compound & symmetry & functional & a [Å] & cell length c [Å] \\
\hline
CuSr₂O₂At & R-3m & r2SCAN meta-GGA & 4.129 & 30.05 \\